First-principles data

According to HISS, the (10-10) facet of WTiC2 in P31m (14.8 Å film) has a computed bandgap of 0.0 eV.

According to HSE06, HfZrSn in P-62m has a computed bandgap of 0.0 eV.

According to HSE03, Y3CoTe in P21/m has a computed bandgap of 0.0 eV.

According to r²SCAN, the (110) surface of CeN in Fm-3m (8.8 Å film) has a computed bandgap of 0.0 eV. Experiment gives bulk CeN (Fm-3m) a band gap of 0 eV (a metal, no gap).

According to HSE03, the (11-20) facet of InGa2BAs4 in R3m (5.9 Å film) has a computed bandgap of 0.5 eV.

According to r²SCAN, a slab model of the (110) surface of CaHg (about 10 Å thick, with Cd for the outermost Hg) has a computed bandgap of 0.0 eV.

According to HISS, the (100) facet of Ru3Co3Ni2Al4 in P2/m (6.1 Å film) has a computed bandgap of 0.0 eV.

At the HSE06 level, the (10-10) facet of Nb4V2Mo3 in P-3m1 (11.6 Å film) shows a computed bandgap of 0.0 eV.

At the GW (G0W0@PBEsol) level, the (110) facet of SnS2 in I-42d (6.1 Å film) shows a computed bandgap of 2.8 eV. In the lab, bulk SnS2 (hexagonal, P-3m1) shows a band gap of 2.22 eV (300 K).

At the rMS-RPBEl level, Cr6RuPd in Pm-3 shows a computed bandgap of 0.0 eV.

At the LDA level, the (001) facet of VMo2 in C2/m (13.1 Å film) shows a computed bandgap of 0.0 eV.

At the HSE06 level, BaSrPbS4 in P21/m shows a computed bandgap of 2.2 eV.